Computed values

## Y2CrAgC (space group P4/mmm)
r²SCAN results
interband contribution to ε2 at 0.5 eV: 19
interband contribution to ε2 at 0.75 eV: 20
interband contribution to ε2 at 1 eV: 19
interband contribution to ε2 at 1.25 eV: 16
interband contribution to ε2 at 1.5 eV: 17
interband contribution to ε2 at 2 eV: 11

## LaAu2InGe (space group P4/nmm)
r²SCAN results
interband contribution to ε2 at 3 eV: 13
interband contribution to ε2 at 5 eV: 6.8